Computed values

HSE06 on HSE06+D3(BJ) geometries gives a Hf atom (bonded to 5 O at 2.00 to 2.08 Å and 1 H at 2.20 Å; bonded to the added H; 3.4 Å into the amorphous HfO2 from the interface) at an O vacancy with added H (charge +1; 1.9 Å into the amorphous HfO2 from the interface) in a stack of amorphous HfO2/monolayer WSe2 stack (remark: one small model of the interface) a ground-state intrinsic atomic orbital charge q_IAO of Hf of 1.45 e.